Q: What does ωB97M-V/SMD//B3LYP-D4 with no outer waters give for aqueous [Sb(C2H6O7P2)(OH)(H2O)] (seesaw, singlet, ligand bound by 2 phosphoryl O, protonated at alcohol O and phosphoryl O ×2; ligand, in any protonation state: 1-hydroxyethane-1,1-diphosphonate)?
A: The lowest Wiberg bond order from Sb to the ligand's phosphoryl O is 0.48, the highest Wiberg bond order from Sb to the ligand's phosphoryl O is 0.56, the Wiberg index for the antimony–hydroxide bond is 0.69 and the Sb–OH₂ bond order (Wiberg) is 0.24.